Simulation summary

Calculations on cubic FeCo(110)/rhombohedral B(11-20) with r2SCAN+rVV10 yield a minimum atom–atom distance between film and substrate of 1.98 Å and an interfacial dipole energy of 0.785 eV.

Calculations on P63/mmc Os(10-10) on Fm-3m Fe3Si(100) with r2SCAN+rVV10 yield an interfacial work of separation of 5.78 J/m2, a minimum atom–atom distance between film and substrate of 2.46 Å and a contact potential Vc of 0.927 eV.

Calculations on P63/mmc Co(0001) on P63/mmc BN(0001), fit 2 with r2SCAN+rVV10 yield a minimum atom–atom distance between film and substrate of 3.04 Å and an interfacial dipole energy of 1.47 eV.

Calculations on P4/mbm KAlF4(001) on I23 Bi12GeO20(100) with r2SCAN+rVV10 with HSE06 band edges yield a valence-band edge of KAlF4 above that of Bi12GeO20 of -2.71 eV and a conduction-band edge of KAlF4 above that of Bi12GeO20 of 3.62 eV.

Calculations on tetragonal Sn(110)/hexagonal AlN(0001)A, fit 2 with r2SCAN+rVV10 yield a minimum atom–atom distance between film and substrate of 2.17 Å and an interfacial dipole energy of 1.98 eV.

Calculations on tetragonal Ba2OTe(001) on a CsCl-type TlCl(110) substrate with r2SCAN+rVV10 with HSE06 band edges yield a valence-band edge of Ba2OTe above that of TlCl of 0.973 eV and a conduction-band edge of Ba2OTe above that of TlCl of 1.12 eV.

With r2SCAN with hybrid band edges, we obtain for the ZrO1.22N0.52/GaN interface (remark: a learned potential made the glass) a valence-edge offset (barrier for holes from GaN into ZrO1.22N0.52) of -0.0180 eV.

With r2SCAN+rVV10 with HSE06 band edges, we obtain for γ-Li3PO4(100) on an enargite Cu3AsS4(110) substrate a valence-band edge of Li3PO4 above that of Cu3AsS4 of -2.50 eV and a conduction-band edge of Li3PO4 above that of Cu3AsS4 of 4.49 eV.

Calculations on monoclinic Y2SiO5(10-1)/monoclinic HfO2(11-1) with r2SCAN+rVV10 yield an interfacial work of separation of 1.78 J/m2, a minimum atom–atom distance between film and substrate of 2.13 Å and an interfacial dipole energy of -1.81 eV.

Calculations on monoclinic BiVO4(010) on a tetragonal AgTcO4(001) substrate with r2SCAN+rVV10 with HSE06 band edges yield a valence-band edge of BiVO4 above that of AgTcO4 of 0.124 eV and a conduction-band edge of BiVO4 above that of AgTcO4 of 0.747 eV.

With HSE06 with spin–orbit coupling, we obtain for a GaAsSb (Sb fraction 0.125)/In0.5Ga0.5P0.75Sb0.25 heterostructure, (001) orientation, at the in-plane lattice constant of GaAs a conduction-band edge of In0.5Ga0.5P0.75Sb0.25 above that of GaAs0.875Sb0.125 of 0.147 eV, a valence-band edge of GaAs0.875Sb0.125 above that of In0.5Ga0.5P0.75Sb0.25 of -0.0165 eV, a theoretical Eg(GaAs0.875Sb0.125) of 1.06 eV and a theoretical Eg(In0.5Ga0.5P0.75Sb0.25) of 1.19 eV.

Calculations on 1L-BiTeCl/1L-TeO2 with HSE06 with r2SCAN's spin-orbit shift yield a theoretical Eg(TeO2) of 3.67 eV.

Calculations on WC-type ZrTe(10-11)/hexagonal GaN(10-10), fit 2 with r2SCAN+rVV10 (remark: this method failed a lab check: work of separation) yield an interfacial work of separation of 2.46 J/m2.

Calculations on CdO4PbSr [Pmc2_1] with HSE06 yield a theoretical VBM–CBM gap of 1.88 eV.

With r2SCAN+rVV10 with HSE06 band edges, we obtain for CsCl-type PrCd(100) deposited on cubic BaZrO3(100) (remark: this method failed a lab check: a barrier's change between two metals on one substrate; 4f levels left out) a Schottky barrier Φn of 0.197 eV and a Schottky barrier Φp of 4.48 eV.

Calculations on antifluorite Li2O(111)/orthorhombic Zr3N4(100) with r2SCAN+rVV10 yield an interfacial work of separation of 1.38 J/m2, a minimum atom–atom distance between film and substrate of 1.93 Å and an interfacial dipole energy of -2.17 eV.